Simulation summary

the learned potential PET-MAD predicts that beta-LiAlH4 has a height above the crystal of the lowest other structure that a search finds of -32 meV per atom.